We ran r2SCAN-D4//PBE0-D3(BJ) on the gas-phase reaction WF(OH)5 → WF(OH)4 + OH (remark: not checked against measurements) and found that its BDE_298 is 359.8 kJ/mol.

When the gas-phase reaction W(NtBu)2(NEt2)2 → W(NtBu)2(NEt2) + NEt2 is calculated with PBE0-D3(BJ) (remark: not checked against measurements), the BDE_298 is 346.3 kJ/mol and the ΔS of reaction at T = 298 K and p = 1 bar is 213 J/(mol K).

We ran ωB97M-V//PBE0-D3(BJ) on the gas-phase reaction BEt3 → BEt2 + Et (remark: not checked against measurements) and found that its BDE_298 is 423.4 kJ/mol, its reaction Gibbs free energy at 298 K and 1 bar is 361 kJ/mol, its reaction Gibbs free energy at 500 K and 1 bar is 318 kJ/mol and its reaction Gibbs free energy at 700 K and 1 bar is 275 kJ/mol.

When the gas-phase reaction Ag(hfac)(CNMe) → Ag(hfac) + CNMe (CNMe: methyl isocyanide, hfac: hexafluoroacetylacetonato) is calculated with ωB97M-V//PBE0-D3(BJ) (remark: not checked against measurements), the BDE_298 is 132.6 kJ/mol, the reaction Gibbs free energy at 298 K and 1 bar is 94 kJ/mol, the reaction Gibbs free energy at 500 K and 1 bar is 64 kJ/mol and the reaction Gibbs free energy at 700 K and 1 bar is 35 kJ/mol.

We ran ωB97M-V//PBE0-D3(BJ) in PySCF on the gas-phase reaction ZnHCl → ZnH + Cl and found that its BDE_298 is 453.5 kJ/mol.

When the gas-phase reaction Co(allyl)(CO)3 → Co(allyl)(CO)2 + CO is calculated with CCSD(T)//PBE0-D3(BJ) (remark: a large T1 diagnostic), the BDE_298 is 107.9 kJ/mol.

When the gas-phase reaction Ag(acnac) → Ag + acnac (acnac: 4-methylamino-3-penten-2-onato) is calculated with ωB97M(2)//PBE0-D3(BJ) (remark: not checked against measurements), the BDE_298 is 228.2 kJ/mol.

When the gas-phase reaction BMe2(OiPr) → BMe(OiPr) + Me is calculated with CCSD(T)//PBE0-D3(BJ) (remark: not checked against measurements), the BDE_298 is 423.4 kJ/mol.